First-principles data

Q: What does r2SCAN meta-GGA give for ordered Hf0.5Ti0.5In in P4/mmm, tetragonal?
A: The absolute value of the spin moment μS at the Ti site (SOC included) is 0.86 Bohr magnetons.

Task: estimate the r2SCAN+U+rVV10 result for Cu2SbBr6 in C2/m, monoclinic.
Answer: absolute value of the spin moment μS at the Cu site (SOC included) 0.21 Bohr magnetons and net μ_spin (SOC) 0.94 μB per formula unit

Task: estimate the r2SCAN+U result for RbFePaO4 in Imma, orthorhombic.
Answer: absolute value of the spin moment μS at the Fe site (SOC included) 3.41 Bohr magnetons

Task: estimate the r2SCAN meta-GGA result for Ra2SrRuO6 in Fm-3m.
Answer: absolute value of the spin moment μS at the Ru site (SOC included) 1.06 Bohr magnetons